First-principles data

* ScHf5 intermetallic (P-62m), (10-10) facet, 9.5 Å film: DFT-r2SCAN work function 3.25 eV
* MoGeSi (I4mm), (110) facet, 6.9 Å film: DFT-PBEsol work function 4.28 eV
* Ti4CoAlN2 (titanium cobalt aluminum nitride) (P-6m2), (11-20) facet, 4.4 Å film: DFT-PBEsol work function 3.71 eV
* LaAsTe (Pnma), (010) facet, 6.2 Å film: DFT-r2SCAN work function 4.06 eV
* PtPdMg2 intermetallic (C2/m), (010) facet, 7.5 Å film: DFT-PBE work function 3.70 eV
* rock-salt LaSb (Fm-3m), (001) surface, 16.4 Å film: r²SCAN+D4 work function 3.86 eV
* AuPdSn2 intermetallic, slab model of the (11-20) surface, about 8 Å thick, with Ag for the outermost Sn: DFT-PBE work function 4.76 eV
* NbSiC2 (R3m), (11-20) facet, 8.0 Å film: DFT-PBE work function 3.98 eV
* CoNiSi4 (R-3m), (11-20) surface, 7.5 Å film: DFT-r2SCAN work function 5.07 eV
* WN (tungsten nitride) (P6_3/mmc), (10-10) facet, 9.8 Å film: DFT-PBEsol work function 4.58 eV [experiment: WN (phase not stated): work function = 5 eV]
* TiNbO4 (titanium niobium oxide) (Cmmm), (010) facet, 13.6 Å film: DFT-PBEsol work function 4.50 eV
* ordered Ta0.5Nb0.5Tc, slab model of the (110) surface, about 9 Å thick, with Hf for the outermost Ta: DFT-PBE work function 4.45 eV
* FeB-type LaSi (Pnma), (010) surface, 5.9 Å film: DFT-PBE work function 3.04 eV
* CuSe2 (Pnnm), (100) surface, 12.7 Å film: DFT-r2SCAN work function 5.23 eV
* B2CTe (P3m1), free-standing 2D crystal, 5 layers: rev-vdW-DF2 (remark: doubtful) work function 3.26 eV
* La2Cu2In intermetallic (P4/mbm), (101) facet, 5.3 Å film: DFT-PBE work function 2.71 eV